We ran r2SCAN+rVV10 on CaH2S2 (space group P-3m1) and found that its average volume per atom is 19 Å3/atom.